Calculated properties

Crystal; Space group; Theory; Result
NH4H2PO3; P2_1/c; r2SCAN+rVV10; "2p-projected electron count per N site in the occupied bands 4.2; centre of gravity of the occupied N 2p states with respect to the top of the valence band -6.36 eV; 1s-projected electron count per H site in the occupied bands 0.5; centre of gravity of the occupied H 1s states with respect to the top of the valence band -5.73 eV; 3p-projected electron count per P site in the occupied bands 1.5; centre of gravity of the occupied P 3p states with respect to the top of the valence band -4.83 eV"
melilite-type Ba2FeGe2O7; -; r2SCAN+U; "max. atomic-sphere spin moment ms 3.36 μB; average spin splitting within 1 eV below the valence band maximum 0.000 eV; average spin splitting within 1 eV above the conduction band minimum 0.00 eV"
VCoB3; Cmcm; DFT (r2SCAN); "⟨q_Bader⟩(V) 1.33 e; ⟨q_Bader⟩(Co) 0.23 e; ⟨q_Bader⟩(B) -0.52 e"
full-Heusler YPd2Sb; -; DFT (r2SCAN); electronic density of states at the Fermi level N(EF) 0.29 per eV per atom
ZnO; P4_2/mnm; r2SCAN shifted to the HSE06 gap; "calculated absorption threshold measured from the band-gap energy 0.03 eV; E_onset (direct absorption, α = 10/μm) 3.27 eV; direct optical absorption coefficient α at λ = 589 nm 0.00 per μm; ideal PCE at 0.5 μm absorber thickness (direct transitions only) 10.9 %"
TiPtZn; P-62m; DFT (r2SCAN); "avg. Bader vol. (Ti) 10.2 Å³; avg. Bader vol. (Pt) 21.6 Å³; avg. Bader vol. (Zn) 13.2 Å³"
Cu4Zn4Al; I4/mmm; DFT (r2SCAN); "⟨q_Bader⟩(Cu) -0.22 e; ⟨q_Bader⟩(Zn) -0.06 e; ⟨q_Bader⟩(Al) 1.12 e"
AgBiW2O8; I-4; DFT (r2SCAN); "avg. Bader vol. (Ag) 16.9 Å³; avg. Bader vol. (Bi) 16.5 Å³; avg. Bader vol. (W) 10.2 Å³; avg. Bader vol. (O) 13.5 Å³"
BaAu5Sn2; Immm; DFT (r2SCAN); "5p-projected electron count per Ba site in the occupied bands 6.0; centre of gravity of the occupied Ba 5p states with respect to the Fermi energy -13.71 eV; 5d-projected electron count per Au site in the occupied bands 9.7; centre of gravity of the occupied Au 5d states with respect to the Fermi energy -4.50 eV; 5s-projected electron count per Sn site in the occupied bands 1.6; centre of gravity of the occupied Sn 5s states with respect to the Fermi energy -7.51 eV"
La3Pt4Ge2Si2; Immm; DFT (r2SCAN); incompressibility 119 GPa
PtBi3; P2_1/m; r2SCAN+rVV10; atomic volume 27.7 Å^3/atom
Sr2CdUS5; Cmc2_1; r2SCAN+rVV10; E_form -1.87 eV atom⁻¹